First-principles data

BaCa<sub>2</sub>O<sub>3</sub> (#71)
functional: DFT (PBEsol)
average electron effective mass: 0.59 mₑ

CdCu<sub>2</sub>I<sub>4</sub> (#121)
functional: GFN1-xTB (tight binding)
average electron effective mass: 0.33 mₑ